According to HSE06, the Cr_La defect in hexagonal lanthanum oxide (space group P-3m1, #164) (charge 0, spin 3/2, about Cs symmetry, nucleus: La with 7 O at 2.34 to 2.74 Å, 3.38 Å from the atom with the most spin, mean of 3 alike) (remark: hardly checked against measurements for such a metal; the isotropic part lacks core polarization) has a lanthanum-139 principal hyperfine constant closest to zero of 9.13 MHz, a principal ¹³⁹La hyperfine coupling of second-largest magnitude of 9.71 MHz and a largest-magnitude principal value of the ¹³⁹La hyperfine tensor of 11.3 MHz. At the r²SCAN level, the In_Si defect in dinickel silicide (space group Pnma, #62) (Δμ_i ≤ 0 and vacancy E_f ≥ 0 as the only bounds on the rich limits, no limits from other compounds) (remark: not checked against measurements) shows a heat of solution of bulk indium at the Ni-rich limit of 0.30 eV and a heat of solution of bulk indium at the Si-rich limit of 1.88 eV. At the optB88-vdW//rev-vdW-DF2 level, BOC(CH3)(CHC(CH3)(O))* → acac* + B* on the Mo(111) surface (acac: acetylacetonate) (remark: the same calculation in rev-vdW-DF2 missed its lab check) shows a forward activation barrier from the adsorbed reactant of 0.82 eV. According to LAK on r²SCAN geometries, an O atom (bonded to 3 Ga; 3.47 Å from the defect) at interstitial H (charge -1; as a hydroxyl; nearest metals Ga at 2.3 Å, Ga at 2.5 Å, Ga at 2.6 Å, Zn at 2.7 Å and Ga at 2.9 Å) in a-Ga-Zn-O (cation ratio Ga:Zn = 5:1) (remark: such values missed their lab check; a learned potential made the glass; metals trap two of the electrons) has a NQCC C_Q for ¹⁷O of 4.72 MHz. According to harmonic transition-state theory on RPBE//rev-vdW-DF2, the reaction Hf(N(CH3)2)2(NH2)(Cp)* + H* → Hf(N(CH3)2)(NH2)(Cp)* + HN(CH3)2* on Hf/N-terminated HfN(100) (remark: a much lower path may exist) has a log10 of the forward rate constant in s⁻¹ at 200 °C, per site at unit coverages of -8.0, a log10 of the forward rate constant in s⁻¹ at 300 °C, per site at unit coverages of -4.2, a log10 of the forward rate constant in s⁻¹ at 400 °C, per site at unit coverages of -1.5 and a log10 of the reverse rate constant in s⁻¹ at 300 °C, per site at unit coverages of -5.3. According to HSE06, Ir on Ga's site in Ga3AlP4 (space group P-43m) (an ordered alloy, with the pure elements as reservoirs) (remark: a hybrid suits this metal reservoir poorly; not checked against measurements) has a formation energy E_f of the defect with charge +2 for a Fermi level at the top of the valence band of 1.09 eV, a formation energy E_f of the defect with charge -1 for a Fermi level at the top of the valence band of 3.28 eV and a formation energy E_f of the defect with charge -2 for a Fermi level at the top of the valence band of 5.39 eV. At the PBEsol ΔSCF on r²SCAN+rVV10 geometries level, a surface Co atom (bonded to H and 9 Co, and to O of the adsorbate; 0.1 Å above the adsorbate-free surface's top heavy atom) beside the adsorbed product of the step H2O → OH* + H* (H2O dissociates at a bond to H) on clean Co(0001) (coverage = 1.19/nm2) (remark: its calibration, in a metal, may not carry over; the product may have lower forms; about the mean of a spin-split line) shows a BE(Co 2p3/2) relative to the Fermi edge with single-line experimental calibration of 778.17 eV. According to r²SCAN, cleavage along a (111) plane doped with Pt at Rh sites in rhodium (space group Fm-3m, #225) (4.0 Pt atoms/nm² (1 per 4 primitive surface cells), charge-neutral supercell, cleaved between atomic layers 2.19 Å apart) (remark: r2SCAN probably overstates the clean faces' magnetism) has a normal traction T_n at rigid opening δ = 0.25 Å of 28.7 GPa, a normal traction T_n at rigid opening δ = 0.45 Å of 33.2 GPa, a normal traction T_n at rigid opening δ = 0.65 Å of 31.0 GPa, a normal traction T_n at rigid opening δ = 0.9 Å of 25.3 GPa, a normal traction T_n at rigid opening δ = 1.4 Å of 13.8 GPa and a normal traction T_n at rigid opening δ = 2.2 Å of 4.42 GPa. According to PBEsol, S_i migration in c-boron nitride (path: the lowest for long-range travel, charge 0) (remark: not checked against measurements) has a diffusion barrier of 4.34 eV, a migration volume (positive if pressure raises the barrier) of -0.6 Å3, a dE_m/dε for in-plane biaxial strain, (001) plane (ε > 0 in tension, min. over orientations) of -108 meV/%, a rate of change of the diffusion barrier with equibiaxial tensile strain in the (001) plane, highest value over orientations of 165 meV/%, a minimum strain derivative of the migration barrier over orientations, uniaxial stress along [110] (tensile strain positive) of -139 meV/% and a maximum strain derivative of the migration barrier over orientations, uniaxial stress along [110] (tensile strain positive) of 252 meV/%. According to B3LYP-D4/C-PCM, the fourth transition state in the aqueous cleavage of the Si-O bond of Si(NH2)(OH)2-OSiH3 (a cluster model of silicon oxynitride) by H3PO4 with H3O⁺ (3 further explicit waters, etchant at 1 mol/L, its parts already together, associative path; at this point: Si-O breaks and H transfer) has a silicon–oxygen separation along the bond to the leaving group of 1.654 Å and a magnitude of the imaginary wavenumber of 72 cm^-1. At the RPBE//rev-vdW-DF2 level, (CH3)3CNH2 adsorbed on Ir(111) precovered with 7.8 NH per nm² (1.03 nm² cell) (remark: the same calculation in rev-vdW-DF2 missed its lab check on clean surfaces; the layer has a lower arrangement that the search missed; it binds differently on the clean surface) shows a shift in adsorption energy vs. the clean surface (positive if weaker) of 0.48 eV. At the TASK level, a Ge vacancy near the interface of HfO2/SiO2 on Si0.5Ge0.5(001) strained to Si (1.7 Å into the Si0.5Ge0.5 from interface 1, the upper (001) face of Si0.5Ge0.5 against SiO2, at a site bonded to 4 Si) (remark: one site in one model; includes a wider rearrangement of the stack; the same calculation in HSE06 missed its lab check) shows a thermodynamic charge-state transition energy (0/-1) from the valence band top of Si0.5Ge0.5 of 0.11 eV.